First-principles data

formula & space group & case & method & remark & result \\
\hline
tetragonal Co$_{2}$NbO$_{6}$ & P4$_{2}$/mnm, #136 & double counting: following, kelvin: 600 & PBEsol+DMFT at 600 K, paramagnetic & - & theoretical paramagnetic-phase band gap from dynamical mean-field theory 0.0 eV; DMFT quasiparticle mass enhancement m*/m$_{b}$ 1.8; γ per formula unit (DMFT) 34.3 mJ/(mol K²); largest persistent on-site moment along one axis in the paramagnetic DMFT solution 0.5 μ_B; largest instantaneous local magnetic moment along one axis from DMFT 1.35 μ_B \\
orthorhombic Ba$_{2}$Ce$_{2}$O$_{5}$ & Pbam, #55 & - & r2SCAN+U & the magnetic order is undecided & maximum local magnetic moment 0.91 μ_B; saturation magnetic polarisation J$_{s}$ 0.00 T; energy of the lowest non-ferromagnetic order relative to the ferromagnetic state 0.0 meV per magnetic atom \\
monoclinic Sr$_{4}$CrOsTc$_{2}$O$_{12}$ & P2$_{1}$, #4 & - & r²SCAN & - & net magnetic moment μ 0.0 μB/atom \\
tetragonal LuZr$_{2}$Pt$_{2}$ & P4$_{2}$/mnm, #136 & - & r²SCAN & - & maximum local magnetic moment 0.06 μ_B; saturation magnetic polarisation J$_{s}$ 0.02 T; spin polarization ratio at the Fermi energy (absolute value) 3 %; energy of the lowest non-ferromagnetic order relative to the ferromagnetic state 0.0 meV per magnetic atom \\
tetragonal LiAuCl$_{2}$ & P4$_{2}$/mcm, #132 & - & DD-r2SCANH with spin-orbit coupling & - & bandgap difference (lowest direct − fundamental, DD-r2SCANH) 0.31 eV \\
monoclinic H$_{2}$Cl$_{2}$O$_{5}$ & Cm, #8 & - & r2SCAN+D4 & - & ρ$_{calc}$ 2.05 g/cm3 \\
half-Heusler LuPtBi & - & - & PBE & - & net magnetic moment μ 0.0 μB/atom \\
monoclinic LiTaPd$_{2}$ & C2/m, #12 & non-spin-polarized & r²SCAN & - & shear modulus of elasticity 48 GPa; Young's modulus 126 GPa \\
tetragonal KLuTiO$_{4}$ & P4/nmm, #129 & - & HSE06 & - & net magnetic moment μ 0.0 μB/atom \\
hexagonal Na$_{2}$CaCd$_{3}$ & P6$_{3}$/mmc, #194 & - & PBE & - & mean atomic volume 29 Å³ per atom \\
tetragonal BaCrCl$_{4}$ & I4/mcm, #140 & - & r2SCAN+rVV10 & - & maximum local magnetic moment 3.39 μ_B; saturation magnetic polarisation J$_{s}$ 0.00 T; energy of the lowest non-ferromagnetic order relative to the ferromagnetic state -8 meV per magnetic atom \\
cubic Rb$_{2}$SiF$_{6}$ & Fm$\bar{3}$m, #225 & - & HSE06 & - & net magnetic moment μ 0.0 μB/atom \\